Computed values

Calculations on HfCp(NMe2)3 adsorbed on bare Rh(111) (coverage 1.01 × 10¹⁴ cm⁻², molecular state) with r2SCAN+rVV10 yield a shortest adsorbate–surface N–Rh distance of 2.14 angstrom, a maximum adsorption-induced Hf–N bond length change of 0.138 angstrom, a maximum adsorption-induced Hf–C bond length change of 0.121 angstrom and a maximum adsorption-induced C–N bond length change of 0.019 angstrom.